First-principles data

MACE-MPA-0 (machine-learned potential) predicts that RuB2 (Pmmn) (biaxial ε∥ = -0.5%, (100) plane) (remark: without LO-TO splitting) has an ω_max(Γ) of 699 cm^-1.

PET-MAD-S 1.6 (machine-learned potential) predicts that CaMgSe2 (P4/mmm) has a V/N of 23.6 Å^3/atom.

SevenNet-0 (machine-learned potential) gives Hf2Mo2CN3 (P4/mmm) a Hill-averaged shear modulus GH of 71.70 GPa, a polycrystalline Young's modulus (Hill) of 199.5 GPa, a C11 of 564.0 GPa, a C12 of 273.4 GPa, a C13 of 148.9 GPa and a C33 of 510.6 GPa.

r2SCAN predicts that CuGa3Sb2Te2 (P-4m2) has a density of 5.695 g/cm^3, a mean nearest-neighbour distance of 2.615 Å, a unit-cell edge length a of 4.304 Å, a unit-cell edge length c of 12.14 Å and an average distance from the Ga site to its 4 nearest neighbors of 2.656 Å.

PBEsol gives Hf2RuZn (P4/mmm) a direction-averaged resistivity scaling figure of merit (ρ0λ) of 24.07 10⁻¹⁶ Ω m², a ρλ perpendicular to the c-axis of 26.54 10⁻¹⁶ Ω m², a bulk resistivity × MFP, c direction of 20.31 10⁻¹⁶ Ω m², a Poisson's ratio νH in the Hill approximation of 0.307, a speed of sound (longitudinal, polycrystalline) of 4.459 km/s and a transverse wave speed cT in a polycrystalline solid of 2.353 km/s.

r2SCAN+SOC gives Pt3Zn2Sb (P-3m1) a V/N of 16.4 Å^3/atom.

WC gives rocksalt CdO (biaxial ε∥ = +1.6%, (001) plane) a DOS within ~0.2 eV of EF of 0.195 states/eV per atom and an average Fermi velocity of 2.285 10⁵ m/s.

r2SCAN+rVV10 gives Ge2W (I4/mmm) a DOS within ~0.2 eV of EF of 0.204 states/eV per atom and an average Fermi velocity of 4.722 10⁵ m/s.

r2SCAN gives BaSnF6 (Fm-3m) a unit-cell edge length a of 9.119 Å, a density of 3.242 g/cm^3, a mean nearest-neighbour distance of 2.049 Å, a shortest Ba–X distance (X in the first shell) of 2.587 Å and a longest Ba bond length in the first coordination shell of 2.587 Å.

HSE06 predicts that Al5NAs4 (Imm2) has a V/N of 19.7 Å^3/atom.

r2SCAN gives AcGaF6 (R-3m) (at 4 GPa) a softest optical mode frequency at q = 0 (negative if unstable) of -81.97 cm^-1.

MS-B86bl predicts that K2NiCl4 (P4/mmm) has a formation energy per atom of -1.36 eV atom⁻¹.

HSE06 predicts that HfZrCrMo3 (R3m) has a softest optical mode frequency at q = 0 (negative if unstable) of 142.3 cm^-1.

HISS+SOC gives Au6MgAl (Fm-3m) a V/N of 16.8 Å^3/atom.

rVV10 gives RuAlCl6 (R-3m) (-2% uniaxial strain along [0001]) (remark: not the ground state) a V/N of 29.9 Å^3/atom.

HSE06 predicts that InAl3PSb3 (R3m) (remark: without LO-TO splitting) has an ω_max(Γ) of 426 cm^-1.